Calculated properties

2H-MoTe2 (P63/mmc) with V on 3.12% of the Mo sites (4.1×10²⁰ cm⁻³) (bulk layered crystal, periodic array of neutral dopants, at the undoped r2SCAN+rVV10 lattice, no spin-orbit coupling) was studied in LAK on r2SCAN+rVV10 geometries (remark: the same calculation in HSE06 missed its lab check), where its c-axis optical mass m*<sub>opt</sub> (undoped host, rigid bands, same hole concentration) equals 1.81 m_e and its conductivity effective mass perpendicular to c for the undoped host with rigid bands at the same hole concentration equals 0.965 m_e. Within DFT-HSE06, vanadium (V, which isn't a vacancy) on Ti's site in anatase TiO2 (space group I41/amd) (net spin 1 μB at charge 0 and 2 μB at charge -1) is found to have a configuration coordinate displacement ΔQ for the 0/-1 transition of 1.58 amu^½ Å and a maximum atomic displacement between charge states 0 and -1 of 0.11 angstrom. Within transition-state theory on r2SCAN+rVV10, the reaction SiCl4(g) → SiCl3* + Cl* (dissociative adsorption) at neighbouring atoms of two dimers in one row (bare Si and bare Si) on otherwise H-covered Si(001)-2×1 (2.36 nm² cell) (remark: this method missed its lab check on barriers) is found to have a log10 of the rate coefficient in s⁻¹ for crossing the barrier out of the adsorbed state at 800 °C of 10.4 and a log10 of the rate coefficient in s⁻¹ for crossing the barrier out of the adsorbed state at 1000 °C of 10.7. Within rev-vdW-DF2, the band of the rock of CH3 bonded to Si (the highest in wavenumber of 3 such; 3 modes per cell) at the reacting site before the step O-SiMe3* + Al2Me6 → O-Al2Me5* + SiMe4 (earlier: SiMe3(NMe2) binds at O-H and loses NMe2 as HNMe2) on hydroxylated α-cristobalite SiO<sub>2</sub>(101) (single silanols, 4.9 OH/nm²) (cell covering 1.6 square nanometres) (remark: such values missed their lab check in r2SCAN+rVV10) is found to have an ω<sub>harm</sub> (intensity-weighted mean) of 841 cm^-1. Within RPBE ΔSCF on r2SCAN+rVV10 geometries, an F atom (bonded to 3 Ti of the surface; one of 2 alike) of reacted hexafluoroacetylacetone (enol) (split into C5HF4O2 (on Ti), 2 × F (on Ti) and H (on Ti)) on bare Ti(0001) surface (surface concentration Γ = 0.84 nm⁻²) (remark: its lab check passed, but had no case like this; other products may be lower) is found to have a F 1s BE (vs. E<sub>F</sub>, one-point calibration to experiment) of 685.71 eV. the reactant complex of the gas-phase protolysis NiCp2 + CH3SH → Ni(CH3S)Cp + CpH (in the S = 1 spin state) was studied in ωB97X-D3(BJ), where its length of the Ni–C bond that is cleaved in the reaction equals 2.19 angstrom, its Mayer bond index of the Ni-C bond that the reaction cleaves equals 1.90, its length of the H–S bond that is cleaved in the reaction equals 1.34 angstrom, its Mayer bond index of the H-S bond that the reaction cleaves equals 0.95, its Ni–S distance (bond formed in the reaction) equals 4.34 angstrom and its Mayer bond index of the Ni-S bond that the reaction creates equals 0.00. the 180° domain wall on (11-20) in R3c LiTaO3 (the Y wall, at -1% biaxial strain across the polar axis) was studied in HSE06 on r2SCAN+rVV10 geometries (remark: not checked against measurements), where its domain-wall sideways-motion barrier per unit area (entire wall advancing one step) equals 24.4 mJ/m². the aqueous conversion of [Cu(C6H6NO6)(H2O)2]⁻ (octahedral, doublet, ligand bound by 1 amine N and 3 carboxyl O) to [Cu(C6H6NO6)(H2O)]⁻ (trigonal bipyramidal, doublet, ligand bound by 1 amine N and 3 carboxyl O) (balanced by liquid water; ligand, in any protonation state: nitrilotriacetate) was studied in ωB97M-V/SMD//B3LYP-D4 with 12 explicit outer waters and a learned potential's vibrations (remark: not checked against measurements; unsure by about 10 kJ/mol), where its ΔG⦵ at 25 °C equals 14.0 kJ mol⁻¹. wurtzite-type Al<sub>0.75</sub>Sc<sub>0.25</sub>N containing O at 6.25% of anion sites and charge-balancing cation vacancies at 2.08% of cation sites ((0001) thin film, in-plane biaxial strain -2%, one Al<sub>35</sub>Sc<sub>12</sub>N<sub>45</sub>O<sub>3</sub> quasirandom supercell, homogeneous ferroelectric switching along the path through the planar h-BN-like configuration) was studied in DFT-r2SCAN (remark: the same calculation in r2SCAN+rVV10 missed its lab check; real films switch at far lower fields), where its theoretical intrinsic coercivity from the steepest slope of the polarization-reversal path, forward equals 35.8 MV/cm and its intrinsic E<sub>c</sub> from the steepest slope of the path (backward) equals 35.5 MV/cm. Within DFT-PBEsol, wz-GaN:Sr,Ti with 25% Sr and 25% Ti as percentages of all cation sites (zero external stress, random alloy modelled by one Ga<sub>24</sub>Sr<sub>12</sub>Ti<sub>12</sub>N<sub>48</sub> SQS) (remark: not checked against measurements) is found to have a c-axis longitudinal speed of sound under open-circuit conditions of 6.22 km/s. Within r2SCAN+rVV10, a shorted metal/AlN/metal structure ((0001)-oriented wurtzite film, Ru(0001) electrodes) (8 cation planes thick, hcp Ru strained to fit the film, abrupt single-domain model, with 1/3 N added for each outermost cation at its top interface, polarized toward the top interface) (remark: not checked against measurements; sensitive to the k-mesh in the reference capacitor) is found to have a Φ<sub>n</sub>(top interface) − Φ<sub>n</sub>(stoichiometric top interface) of -0.22 eV. H at an interstitial site next to H at an interstitial site in bixbyite yttrium(III) oxide (charge 0, C1 symmetry, local vibrational mode: the 2nd highest of 6) was studied in HSE06 at r2SCAN's lattice (remark: the structure may be metastable in r2SCAN), where its wave number within the harmonic approximation equals 1238 cm^-1. Within DD-PBE0 on HSE06 geometries, Cl replacing C next to As replacing Si in 4H-carborundum (4H polytype, charge +1, spin 1/2, on the hexagonal site of C and the hexagonal site of Si, about Cs symmetry, nucleus: As with 3 C at 1.91 Å and 3 Si at 2.51 Å, part of the defect, 4.23 Å from the atom with the most spin) (remark: rough, as it's sensitive to the k-mesh; the isotropic part lacks core polarization) is found to have an isotropic part of the ⁷⁵As hyperfine interaction of 9.34 MHz and a ⁷⁵As dipolar hyperfine coupling A<sub>dip</sub> (A∥ = A<sub>iso</sub> + 2A_dip) of 0.15 MHz. an O vacancy binding two H atoms in amorphous Ga-Zn-O (Ga:Zn = 1:1) (mean of the values at the individual sites) was studied in r2SCAN + transition-state theory (remark: a learned potential made the glass; not checked against measurements), where its log10 of the per-second rate, lowest barrier, for 2 M–H → M–H + hydroxyl at charge 0 and 100 °C equals -5.4, its log10 of the per-second rate, lowest barrier, for 2 M–H → M–H + hydroxyl at charge 0 and 250 °C equals -0.1 and its log10 of the per-second rate, lowest barrier, for 2 M–H → M–H + hydroxyl at charge 0 and 400 °C equals 2.9. The 36 Zn atoms in non-crystalline In–Ga–Zn oxide with [In]:[Ga]:[Zn] = 5:1:6 (quenched sample no. 6, free of defects) was studied in LAK on r2SCAN geometries (remark: such values missed their lab check; a learned potential made the glass), where its mean absolute ⁶⁷Zn NQCC (C_Q) over all Zn nuclei equals 21.5 MHz, its mean zinc-67 quadrupolar coupling magnitude C_Q for the 31 atoms with 4 oxygen nearest neighbours equals 22.1 MHz and its mean zinc-67 quadrupolar coupling magnitude C_Q for the 5 atoms with 5 oxygen nearest neighbours equals 17.8 MHz. Ge replacing Bi in monoclinic BiSbTe<sub>3</sub> (space group P2/m) (chemically ordered alloy) was studied in HSE06 + a hydrogenic model with r2SCAN's band mass (remark: an unsure finite-size correction; spin-orbit coupling matters here, and is left out; this method missed its lab check), where its transition level ε(0/-) measured from the VBM equals 0.00 eV and its transition level ε(0/-) measured down from the CBM equals 0.63 eV. Within ωB97M-V without VV10//ωB97X-D3(BJ), gaseous SbMe2(OiPr) (name: isopropoxodimethylantimony) (remark: not checked against measurements) is found to have a static isotropic electronic polarizability α<sub>iso</sub> of 16.8 Å3. Within r2SCAN on r2SCAN+rVV10 geometries, a Si atom (bonded to 3 Rh of the surface) of intact adsorbed SiH2 on bare Rh(111) surface (surface concentration Γ = 1.01 nm⁻²) (remark: partly dissociated, with a bond stretched by over 18%; at best metastable, as a reacted form is lower) is found to have a Si Bader charge (ground state) of 1.10 e, a q<sub>Bader</sub>(Si) with the core hole (hole charge included) of 0.29 e and a ΔN<sub>Bader</sub> of the adsorbate (core-hole state minus ground state, overestimates charge transfer) of 1.81. Mn substituting for Cu at the coincidence interface of Al-terminated θ-CuAl2(001) with Ti(0001) (interfacial solute density of one atom per 1.08 nm², 3:15 surface cells in coincidence at 15°, titanium layer strained by 0.1% and -3.6%) was studied in DFT-PBEsol (remark: the same calculation in r2SCAN missed its lab check; an idealized interface, with no sites tried inside the Ti; the partner has distorted; the interface was relaxed in a higher electronic state; the conductor would break within itself first; the fracture surfaces are metastable), where its Rice-Wang ΔW<sub>sep</sub> per solute, solute retained on the cleaved Ti surface (< 0 embrittling) equals 1.71 eV. Within B3LYP-D4/C-PCM, the first transition state for Zr–O bond cleavage in Zr(OH)<sub>3</sub>-OZr(OH)<sub>3</sub> (ZrO<sub>2</sub> cluster model) by H<sub>2</sub>SO<sub>4</sub> in water (3 further explicit waters, etchant at 1 mol/L, its parts already together, a path on which the metal first binds the new group; at this point: Zr-O forms) is found to have a r(Zr–O_leaving) of 1.933 angstrom and a bond angle between the attacking and departing groups of 81 degrees. The etch step *NH + HI(g) → I (on 1 Ga) + *NH-H (HI splitting its H-I bond) on GaN(10-10) with all outermost Ga and N atoms singly capped by F and H respectively (computational cell spanning 0.99 nm² in the surface plane) was studied in r2SCAN+rVV10, where its change in surface-normal dipole per cell with products adsorbed vs. the pre-reaction surface (outward positive) equals 0.02 e Å. a bilayer of WSiGeN4 (N-Si-N-W-N-Ge-N from the bottom) on WSi2N4 midway between AbBcBbA BaAcAaB and AbBcBbA CbBaBbC stacking (site order bottom to top, uppercase = anion, coherently strained layers) was studied in HSE06-D3(BJ) on r2SCAN+rVV10 geometries (remark: not checked against measurements; sensitive to the layer spacing, which this method didn't relax), where its E<sub>rel</sub> (reference: AbBcBbA BaAcAaB stacking) equals 56.49 meV per unit cell. the gas-phase ligand exchange SiHCl(CH2CH3)2 + Zn(C2H5)2 → SiH(CH2CH3)3 + Zn(C2H5)Cl was studied in ωB97X-D3(BJ), where its ΔS of reaction at 1 bar and 298 K equals -18.4 J/(mol K) and its zero-point vibrational energy contribution to the heat of reaction equals 2.9 kJ mol⁻¹. adsorbed TaI<sub>5</sub> reacting with adsorbed H to give adsorbed TaI<sub>4</sub> plus adsorbed HI on the Al-terminated (110) surface of Al<sub>3</sub>Ta precovered with 17.2 H per nm² (1.4 nm² of surface per periodic cell) was studied in harmonic transition-state theory on r2SCAN+rVV10//rev-vdW-DF2 (remark: the same calculation in rev-vdW-DF2 missed its lab check on clean surfaces' barriers; the surface itself rearranges; it may split as it lands; the barrier may be too high, as the path starts above the reactants' lowest state; the layer rearranges into a higher form than its reference, and a lower one may exist; the search may have missed a lower arrangement of the layer; may include a further rebuilding of the surface; the path's real top is probably higher; only an estimate, as no saddle converged; may be too fast, as any rise to the separated fragments isn't counted), where its log10 of the forward rate constant in s⁻¹ at 200 °C, per site at unit coverages equals -22.5, its log10 of the forward rate constant in s⁻¹ at 300 °C, per site at unit coverages equals -16.3 and its log10 of the forward rate constant in s⁻¹ at 400 °C, per site at unit coverages equals -11.8. an As vacancy with added 2 H near the interface of Al2O3 on Ga-terminated GaAs(001) (1.7 Å into the GaAs from interface 1, the upper cation-terminated (001) face of GaAs against Al2O3) was studied in TASK (remark: one site in one model; one charge is only metastable; the passivant doesn't stay bonded at the defect; the defect moves or rebonds away from this site; includes a wider rearrangement of the stack; its depth differs with its charge; the same calculation in HSE06 missed its lab check), where its (+3/+1) charge transition level above the VBM of GaAs equals -0.79 eV and its (+2/+1) charge transition level above the VBM of GaAs equals -2.19 eV. Within r2SCAN+rVV10, wz-GaN:Ca,Sn with 4.17% Ca and 4.17% Sn as percentages of all cation sites (zero external stress, random alloy modelled by one Ga<sub>44</sub>Ca<sub>2</sub>Sn<sub>2</sub>N<sub>48</sub> SQS) is found to have an effective coordination number (ECN) of N of 3.9 and a mean N bond length of 1.956 angstrom. Within RPBE//rev-vdW-DF2, Ni(cyclo[CCHCHCHCH])(NO)* dissociation on Al-terminated Ni<sub>2</sub>Al<sub>3</sub>(10-11) (forming Ni(NO)* + cyclo[CCHCHCHCH]*) (remark: the surface itself rearranges; a lower path, on which other bonds change too, may exist; DFT didn't follow the whole path) is found to have an activation energy (E<sub>a</sub>) relative to the adsorbed reactant state of 1.52 eV. Within DFT-HSE06, Ti on Al's site in rhombohedral LaAlO3 (space group R-3c) (remark: less sure for a partly filled d or f shell; r2SCAN misplaces the host's 4f levels; the host's gap may be too narrow; this method missed its lab check) is found to have a transition level ε(+/0) measured from the VBM of 4.06 eV and a transition level ε(+/0) measured down from the CBM of 1.42 eV. The C–vacancy complex in hexagonal rhenium (space group P6<sub>3</sub>/mmc) (exposed to CH<sub>4</sub> and H<sub>2</sub> at 1 bar each, equilibrium vacancy population, compound formation suppressed) was studied in PBEsol on rescaled r2SCAN geometries (remark: not checked against measurements), where its base-10 logarithm of the solid solubility of carbon at 100 °C in atoms per matrix atom equals -48.2, its base-10 logarithm of the solid solubility of carbon at 400 °C in atoms per matrix atom equals -24.0 and its base-10 logarithm of the solid solubility of carbon at 800 °C in atoms per matrix atom equals -12.6. Within DFT-r2SCAN, the N vacancy next to O replacing N in β-trisilicon tetranitride (N sites with 3 Si ligands, mean bond length 1.73 Å, and 3 Si ligands, mean bond length 1.74 Å, net spin moment 0 μB when the charge is -2 and 1 μB when it is -3) (remark: such values missed their lab check) is found to have an emission FWHM at 0 K for hole capture in charge state -3 of 0.55 eV. Within rev-vdW-DF2, the reaction AlH(CH3)2* → Al(CH3)2* + H* on Al-terminated γ-TiAl(110) precovered with 7.3 I per nm² (1.37 nm² of surface per periodic cell) (remark: this method missed its lab check on clean surfaces' barriers; the layer has a lower arrangement that the search missed; the surface itself rearranges; counts from the reactant's rearranged layer; the search may have missed a lower arrangement of the layer; may include a further rebuilding of the surface; the barrier may be too low, as DFT didn't follow the whole path; it binds differently on the clean surface) is found to have a ΔΔE_TS (covered − clean, each vs. gas phase) of 0.87 eV. Within LAK on r2SCAN geometries, a Zn atom (bonded to 4 O; to 5 O without the defect; 3.30 Å from the defect) at interstitial H (charge +1; as a hydroxyl; nearest metals Ga at 2.3 Å, Ga at 2.6 Å, In at 2.8 Å, Zn at 2.9 Å and In at 3.0 Å) in amorphous InGaZnO4 (cooled at 3 K/ps) (remark: such values missed their lab check; a learned potential made the glass; includes a lasting rearrangement of the glass) is found to have a ⁶⁷Zn quadrupolar coupling constant C_Q of 24.6 MHz.